[DFT-r2SCAN] Sr6YAl(BO3)6 (space group R-3): electron Frohlich coupling = 2.76, electron polaron binding = 163 meV, electron polaron mass = 0.92 m_e, hole Frohlich coupling = 15.0, mean longitudinal polar phonon = 57 meV